With LAK ΔSCF on r2SCAN geometries, we obtain for an In atom (with a share of the trapped electrons; neighbours O at 2.15, 2.20, 2.35 and 2.37 Å; nearest metal Zn at 2.88 Å; 1.84 Å from the defect) at an O vacancy (charge 0; the missing O was bonded to 2 In and 1 Zn; nearest metals Zn at 1.7 Å, In at 1.8 Å, In at 2.2 Å, Zn at 2.7 Å and Zn at 3.1 Å) in a-InGaZnO<sub>4</sub> (remark: not checked against measurements; a learned potential made the glass) a core-level In 3d binding-energy shift (relative to its element's mean in the defect-free film) of -0.14 eV.